formula; space group; functional; result
triclinic Nb₂S₉; P-1; r2SCAN+rVV10; "electron mass (at 10° from a) 1.1 m_e; electron mass (at 11° from c) 2.6 m_e; electron mass (at 8° from the normal to the ac plane) 5.3 m_e"
monoclinic InPtLa₃; P2₁/m; DFT-r2SCAN; states at the Fermi level 1.04 per eV per atom